Calculated properties

Task: estimate the PET-OMat-S (machine-learned potential) result for RuIrSi4 in R-3m.
Answer: GH 46.93 GPa, Young's modulus (Voigt–Reuss–Hill average) 129.2 GPa, C11 241.8 GPa, C12 138.7 GPa, C13 136.6 GPa and C33 255.3 GPa

Task: estimate the PBE result for GeSi2O6 in C222, orthorhombic ((001) biaxial strain, ε∥ = +1.6%, ε⊥ = 0).
Answer: average in-plane stress (tensile positive) 3.364 GPa